Calculated properties

At the N12 level, a Ga-for-Sb substitution in Sr₂Sb (I4/mmm, #139) (on 1 of 10 sublattice sites) (remark: doubtful: the moment doesn't fit the electron count, so bands are partly filled on this k-mesh) shows a total spin magnetic moment of the cell of 0.920 μB and a maximum site-projected spin moment of 0.015 μB.
According to rMS-RPBEl, BaRhPdBi2 (P21/m) (remark: doubtful: it includes the strain energy of another functional's geometry) has an enthalpy of formation of -0.56 eV atom⁻¹.
According to PBEsol, a (101̄0)-oriented surface of CaCu₂Al (R3̄m, #166) (12.1 Å slab) has a vacuum work function of 3.66 eV.
According to r2SCAN, a Rh-for-Nb substitution in B-Nb₂O₅ (C2/c, #15) (on 1 of 8 sublattice sites) has a total spin magnetic moment of the cell of 2 μB and a maximum site-projected spin moment of 0.778 μB.
At the PET-OMat-S (machine-learned potential) level, a (010)-oriented surface of Ga₂AlPAs₂ (Imm2, #44) (4.0 Å slab) shows an E_surf of 0.53 J m-2.
According to r2SCAN+rVV10, Mo₄Ru₆CoNi (Cm, #8) has a DOS near EF (about ±0.4 eV) of 0.982 states/eV per atom.
At the HSE06 level, a sheet of CuAlTe2 shows a conduction band minimum below the vacuum level of 3.15 eV.
At the r2SCAN+rVV10 level, a sheet of CoC4N2H8O4 (C2/m) (2 layers) shows a computed band gap Eg of 1.46 eV.
According to r2SCAN, a (112̄0)-oriented surface of ZrCuGa (P6̄m2, #187) (8.3 Å slab) has a nearest-neighbor distance averaged over all atoms of 2.551 angstrom, a separation of the film's two opposite outermost atomic planes of 6.598 angstrom and a shortest interatomic contact of 2.378 angstrom.
According to HSE06+D3(BJ), TiTe (P4/nmm, #129) (remark: doubtful: it includes the strain energy of another functional's geometry) has an enthalpy of formation of -0.81 eV atom⁻¹.
At the PBEsol level, the (110) surface of Y2SbTe (P4/mmm) (18.3 Å film) shows an E_surf of 0.54 J m-2.
According to r2SCAN+D3(BJ)-ATM, Rh₂CuAgAl₈ (P1̄, #2) (remark: doubtful) has a DOS near EF (about ±0.4 eV) of 0.254 states/eV per atom.
At the PBEsol level, Ti₂Rh₅Si (Pbam, #55) shows an incompressibility of 251 GPa.
According to r2SCAN+SOC, Sr2In2Bi2As (C2/m) has a DOS near EF (about ±0.4 eV) of 0.311 states/eV per atom.
At the HSE06 level, a neutral In vacancy in Mg6InAl (P4/mmm) (32-atom cell, from the pure elements) (remark: doubtful: it includes the strain energy of another functional's geometry) shows a formation energy of 1.17 eV.
According to MACE-MPA-0 (machine-learned potential), Ti₅Ni₆Al (Immm, #71) (remark: without LO-TO splitting) has a maximum zone-center phonon frequency (no LO-TO splitting) of 342 cm-1.
At the r2SCAN level, a (110)-oriented surface of YB₆ (Pm3̄m, #221) (14.4 Å slab) shows a vacuum work function of 5.19 eV. As measured, YB6 (Pm-3m) has a work function of 2.2 eV (apparent (Richardson) work function, thermionic emission).
According to HSE06, RbTl₂ClBr₂ (Cm, #8) has a mean atomic volume of 38.2 Å³/atom.
At the r2SCAN level, the (010) surface of Ti2N2S (Cmc21) (8.9 Å film) shows a valence band maximum below the vacuum level of 5.79 eV.
According to r2SCAN, the (11-20) surface of Mn2ZnC (R-3m) (7.0 Å film) has a total magnetic moment per atom of 1.43 μ_B/atom.
At the PET-OMAD-S (machine-learned potential) level, ordered BaSe₀.₈Te₀.₂ (I4/m, #87) shows a mean atomic volume of 36.6 Å³/atom.
At the PET-OMat-S (machine-learned potential) level, SrRh₂SiGe (P4/nmm, #129) shows an elastic constant C44 of 50.65 GPa, a Poisson's ratio νH in the Hill approximation of 0.325, a polycrystalline P-wave velocity of 4.869 km/s, a speed of sound (shear waves, polycrystal) of 2.478 km/s and a Debye temperature from elastic constants of 312.8 K.
At the PBEsol+D3 level, Be₂ZnHgS₄ (Pm, #6) shows an electron effective mass of 0.28 m₀.
According to r2SCAN, a neutral H interstitial in SrRhO₆At (P312, #149) (27-atom simulation cell) has a maximum displacement of a host atom from its unrelaxed position of 0.048 angstrom.
At the r2SCAN+SOC level, a (110)-oriented surface of Sc₂In₃ (P4/m, #83) (10.0 Å slab) shows a DOS near EF (about ±0.2 eV) of 0.722 states/eV per atom.
At the r2SCAN+SOC level, the (11-20) surface of VTa2NbC4 (R3m) (7.7 Å film) shows a vacuum work function of 3.93 eV.
At the BEEF-vdW level, a (101̄0)-oriented surface of Ca₃RhGa₃Ge₂ (P6̄2m, #189) (17.8 Å slab) (remark: doubtful: it includes the strain energy of another functional's geometry) shows an E_surf of 0.86 J m-2.
At the AM05 level, Ga₇P₃As₄ (R3m, #160) shows a computed largest gap near EF of 0.854 eV and a computed energy gap between occupied and unoccupied states of 0.854 eV.
According to LDA, a (112̄0)-oriented surface of PtAgBi₂ (P3̄m1, #164) (8.9 Å slab) (remark: doubtful: it includes the strain energy of another functional's geometry) has an E_surf of 0.86 J m-2.
According to r2SCAN, Zr substituting for W (site 1 of 3) in TaNbW4Mo2 (P-4m2) (25% Zr) has a lattice parameter a of 4.559 angstrom, a c of 6.490 angstrom, an average nearest-neighbor distance at the 8-coordinate dopant site of 2.829 angstrom and a relative change in volume per atom of 3.830 %.
At the r2SCAN+SOC level, LuAu₄ (I4/m, #87) (remark: doubtful: it includes the strain energy of another functional's geometry) shows an enthalpy of formation of -0.63 eV atom⁻¹.
At the PBEsol level, a Hf-for-Nb substitution in NbMnRh₆ (P4/mmm, #123) (on 1 of 4 sublattice sites) shows a DOS near EF (about ±0.4 eV) of 0.959 states/eV per atom, a spin polarisation near the Fermi level of 23.14 %, a total spin magnetic moment of the cell of 11.03 μB and a maximum site-projected spin moment of 3.174 μB.